First-principles data

| formula | symmetry | case | functional | ¹⁷O quadrupole coupling constant [MHz] | net spin within the atom's Voronoi cell [electrons] |
|---|---|---|---|---|---|
| α-quartz SiO2 | P3221 | As on Si's site next to a vacancy of O, charge 0, spin 1/2, about C1 symmetry, nucleus: O with 1 Si at 1.62 Å and 1 As at 1.78 Å, 3.91 Å from the atom with the most spin | r2SCAN on HSE06 geometries | -6.73 | 0.012 |
| m-hafnium oxide | - | Fe_Hf, charge +1, spin 5/2, about C1 symmetry, nucleus: O with 1 Fe at 2.21 Å and 2 Hf at 2.21 to 2.25 Å, 2.21 Å from the atom with the most spin | r2SCAN on HSE06 geometries | -12.9 | 0.874 |